Calculated properties

Calculations on the silver tin telluride Ag3SnTe3 [R-3, No. 148] with r2SCAN meta-GGA yield a formation energy of -0.12 eV/atom.
Calculations on intermetallic Nb2RuIr3 [Cmmm, No. 65] with r2SCAN meta-GGA yield a density of 15.78 g/cm³, an energy above competing phases of -33 meV/atom, a cohesive energy of 7.35 eV/atom and a states at Fermi level of 0.41 per eV per atom.
Calculations on a (210)-oriented intermetallic TiNbRe2 surface [Fm-3m, No. 225] with r2SCAN meta-GGA yield a surface energy of 3.45 J/m2.
With DD-RSH-CAM, we obtain for CaSc2O4 [Pnma] a calculated excess of the least direct gap over the band gap by DD-RSH-CAM of 0.00 eV.
With r2SCAN, averaged at 300 K, over all directions, we obtain for Au2SnO3 [P212121] a mean hole mass of 1.43 mₑ.
Calculations on a (210)-oriented CuAu-I Ga0.5Al0.5As surface with r2SCAN meta-GGA yield a surface energy of 1.04 J/m2.
Calculations on intermetallic CaRh3 [C2/m, No. 12] with r2SCAN meta-GGA yield a density of 8.42 g/cm³, an energy above competing phases of 48 meV/atom, a cohesive energy of 4.87 eV/atom and a states at Fermi level of 1.07 per eV per atom.
Calculations on the titanium aluminum bismuth antimonide TiAl31Bi16Sb16 [C2, No. 5] with HSEsol yield a volume of 30.0 Å³/atom.
With the study of adsorption in HSE06 (starting from r2SCAN's structures), we obtain for a (110)-oriented B2 HfRu surface [Pm-3m, No. 221] an adsorption energy of CO by HSE06 of -2.406 eV.
Calculations on ordered GaAs0.75P0.25 [P-43m, No. 215] with r2SCAN meta-GGA yield a magnetic moment of 0.00 μB/atom.
With r2SCAN+rVV10, we obtain for the (20-3) facet of neodymium telluride Nd5Te7 [C2/m, No. 12] a work function of 4.12 eV.
With r2SCAN+rVV10, we obtain for a (021)-oriented VWAsP surface [Pmn2_1, No. 31] a surface energy of 2.11 J/m2.
With r2SCAN+rVV10, we obtain for intermetallic La4Zn3Bi8 [I-42m, No. 121] a density of 9.23 g/cm³, an energy above competing phases of 21 meV/atom, a cohesive energy of 3.53 eV/atom and a states at Fermi level of 0.26 per eV per atom.
With RPBE, we obtain for the (011) surface of BaPd3Sn [Imma] (remark: relaxed again to a volume 9% larger than its try's) an adsorption energy of O by RPBE of 0.51 eV, an adsorption energy of OH by RPBE of -0.35 eV and an adsorption energy of O less that of OH by RPBE of 0.86 eV.
With an optimally tuned hybrid (PBE-based), we obtain for cubic PbHfO3 [Pm-3m, No. 221] a tuned share of exact exchange at short range of 20.7 % and a spread of the Wannier function that it's tuned on of 2.72 Å².
With r2SCAN+rVV10, we obtain for Ca6N2Te3 [R-3c, No. 167] a static permittivity that screens a point charge of 13.8.